Simulation summary

r2SCAN meta-GGA gives Pb2BrF3 (No. 12) a number of 2p electrons per fluorine atom in filled states of 5.6 and an occupied F 2p band center relative to the valence band maximum of -3.08 eV.

r2SCAN+rVV10 gives CsLaSeS (No. 160) an absolute value of the nuclear quadrupole coupling constant of sulfur of 0.196 MHz and a position of the highest-frequency peak in the sulfur NQR spectrum of 0.098 MHz.

HSE06 hybrid DFT predicts that BaSbF6 (C2/m) has a computed band-gap energy of 1.7 eV.

r2SCAN meta-GGA predicts that Co16Ni13 (No. 217) has a mean Bader atomic volume of cobalt of 10.6 Å3 and a mean Bader atomic volume of nickel of 11.1 Å3.

r2SCAN meta-GGA predicts that Cs2TcO4 (No. 62) has an energy above the hull (EAH) of 0.0 meV per atom, a cohesive energy E_c of 4.58 eV atom⁻¹ and a density of 4.45 g/cm^3.

HSE06 hybrid DFT predicts that Cs2PbBr2Cl4 (No. 139) has a computed direct gap E_g^dir of 1.76 eV, a computed band gap including spin-orbit coupling of 1.69 eV and a computed direct band gap with SOC of 1.69 eV.

r2SCAN meta-GGA predicts that Ti3Mo2Zn (No. 65) has a mean net atomic charge of Ti from Bader analysis of 1.11 e, a mean net atomic charge of Mo from Bader analysis of -1.17 e and a mean net atomic charge of Zn from Bader analysis of -0.98 e.

r2SCAN meta-GGA gives PbTiO3 (Cc) an effective mass of holes along c* of 1.4 m₀, a hole effective mass along the b axis of 1.9 m₀ and a hole eff. mass (a direction) of 36 m₀.

r2SCAN+U+rVV10 gives Tl2MnPdBr6 (No. 12) a largest local spin moment inside an integration sphere of 4.47 Bohr magnetons.

r2SCAN meta-GGA predicts that Fe7Al (No. 225) has a Fe–Al nearest-neighbor distance of 2.58 Å and a distance between nearest iron atoms of 2.58 Å.

r2SCAN meta-GGA predicts that VMoB2 (Amm2) has an ε_1 at 633 nm of -0.70 and an imaginary part of the dielectric constant at a wavelength of 633 nm of 21.

r2SCAN meta-GGA gives Pd6SnTeS (I4mm) an unscreened Drude plasma energy of 3.41 eV, a minimum unscreened ħω_p over polarizations of 2.33 eV, a lowest plasmon energy ħω_pl of 13.67 eV, a LSPR quality factor −ε′/ε″ (λ = 633 nm) of 0.48, a solar absorptance of an opaque sample of 38 % and a visible light transmission (VLT) through a 10 nm film of 26 %.

HSE06 hybrid DFT predicts that AgMoF6 (P-1) has a largest absolute integrated magnetization in any Mo atomic sphere of 0.53 Bohr magnetons.

r2SCAN meta-GGA gives Sc6P5Se (No. 12) an elastic tensor component C44 of 83.0 GPa, an elastic tensor component C55 of 82.8 GPa, an elastic tensor component C66 of 71.1 GPa, an elastic tensor component C15 of -16.4 GPa, an elastic tensor component C25 of 17.0 GPa and an elastic tensor component C35 of 0.0 GPa.

r2SCAN meta-GGA gives MgPd6Pt5 (Cmmm) a width of the photon-energy range with hyperbolic dispersion of 0.00 eV and a mean imaginary dielectric constant ε₂ due to interband transitions at wavelengths of 800 to 2500 nm of 66.

r2SCAN meta-GGA gives Y2Fe3Ni (R-3m) a mean net atomic charge of Y from Bader analysis of 1.43 e, a mean net atomic charge of Fe from Bader analysis of -0.60 e and a mean net atomic charge of Ni from Bader analysis of -1.06 e.

r2SCAN shifted to the HSE06 gap predicts that LuGa(BO3)2 (R-3) has an absorption threshold for vertical transitions at α = 1 μm⁻¹ of 7.10 eV, a computed absorption onset energy minus bandgap of 0.22 eV, an absorption threshold for vertical transitions at α = 10 μm⁻¹ of 7.68 eV, a coefficient of direct absorption for 589 nm light of 0.00 per μm and an ideal solar cell efficiency for a 0.5 μm thick absorber with direct absorption only of 0.0 %.

HSE06 hybrid DFT predicts that Mg2[B2O4(OH)](OH) (P21/c) has a computed band-gap energy of 7.5 eV.

r2SCAN+rVV10 predicts that BaAl4Se7 (No. 7) has an energy offset between the first and second valence bands of 0.00 eV.

r2SCAN meta-GGA predicts that the 121Sb Mössbauer effect in Mg2SbN (No. 194) has a Sb isomer shift δ (vs. InSb) of -2.12 mm/s, an electric quadrupole interaction parameter eQV_zz for antimony of 22.99 mm/s, an electric field gradient (EFG) V_zz at antimony nuclei of -52.4 ×10²¹ V/m² and a Sb quadrupolar asymmetry parameter η_Q of 0.00.

r2SCAN meta-GGA gives Tl3Y(BO3)2 (No. 164) an electron effective mass m_n* (density of states) of 4.1 m₀, an electron effective density of states (Nc) at 300 K of 2.1e+20 per cm³, a splitting between the lowest and second-lowest conduction bands of 0.03 eV, a hole effective mass m_h* of 2.8 m₀, a density-of-states mass m_d* for holes of 4.6 m₀ and a N_v at 300 K of 2.5e+20 per cm³.

r2SCAN meta-GGA predicts that Hf4BCS2 (No. 10) has an absorptive part of the interband relative permittivity at 3 eV of 13 and an absorptive part of the interband relative permittivity at 5 eV of 8.8.

r2SCAN meta-GGA gives MnCu4Zn (No. 12) an electric field gradient (EFG) V_zz at manganese nuclei of 1.94 ×10²¹ V/m², a Mn quadrupolar asymmetry parameter η_Q of 0.40, an absolute value of the nuclear quadrupole coupling constant of manganese of 15.5 MHz, a position of the highest-frequency peak in the manganese NQR spectrum of 4.51 MHz, an electric field gradient (EFG) V_zz at zinc nuclei of -0.90 ×10²¹ V/m² and a Zn quadrupolar asymmetry parameter η_Q of 0.47.

r2SCAN+rVV10 gives CsCu3TiSe4 (No. 11) a Ti–Se nearest-neighbor distance of 2.34 Å, a Cu–Se nearest-neighbor distance of 2.41 Å and a Cs–Se nearest-neighbor distance of 3.59 Å.

r2SCAN meta-GGA gives Sr2Pd3AgIn4 (No. 115) a Pd–In nearest-neighbor distance of 2.63 Å, an Ag–In nearest-neighbor distance of 2.73 Å and a Sr–Pd nearest-neighbor distance of 3.46 Å.

r2SCAN meta-GGA gives LaAgIn3 (I4mm) a number of 5s electrons per indium atom in filled states of 1.1, a mean energy of the filled indium 5s states measured from the Fermi level of -5.80 eV, a number of 5p electrons per indium atom in filled states of 2.2 and a mean energy of the filled indium 5p states measured from the Fermi level of -2.91 eV.

r2SCAN+rVV10 shifted to the HSE06 gap predicts that Sm2(Se2O5)2(SeO3) (No. 14) (remark: 4f levels left out) has an absorption threshold for vertical transitions at α = 1 μm⁻¹ of 5.18 eV, a computed absorption onset energy minus bandgap of 0.06 eV, an absorption threshold for vertical transitions at α = 10 μm⁻¹ of 5.46 eV, a coefficient of direct absorption for 589 nm light of 0.00 per μm and an ideal solar cell efficiency for a 0.5 μm thick absorber with direct absorption only of 0.0 %.

r2SCAN+U+rVV10 shifted to the HSE06 gap gives CoGaBrCl4 (P-1) a long-wavelength refractive index of 1.78, a high-frequency relative permittivity of 3.17, a refractive index at a wavelength of 589 nm of 1.81, a birefringence Δn at long wavelengths of 0.067, a double refraction for 589 nm light of 0.075 and a reciprocal dispersive power of 32.

r2SCAN+rVV10 gives RbGdCuTe3 (No. 63) a mean Bader atomic volume of rubidium of 28.5 Å3, a mean Bader atomic volume of gadolinium of 18.1 Å3, a mean Bader atomic volume of copper of 16.4 Å3 and a mean Bader atomic volume of tellurium of 44.5 Å3.

r2SCAN meta-GGA predicts that RaIn2F8 (No. 12) has a mean Bader atomic volume of radium of 24.9 Å3, a mean Bader atomic volume of indium of 10.7 Å3 and a mean Bader atomic volume of fluorine of 12.6 Å3.

r2SCAN meta-GGA gives CrCoRh2 (No. 47) a width of the photon-energy range with hyperbolic dispersion of 0.00 eV and a mean imaginary dielectric constant ε₂ due to interband transitions at wavelengths of 800 to 2500 nm of 71.

r2SCAN meta-GGA predicts that TaRuRhIr (No. 47) has an absorptive part of the interband relative permittivity at 3 eV of 34 and an absorptive part of the interband relative permittivity at 5 eV of 13.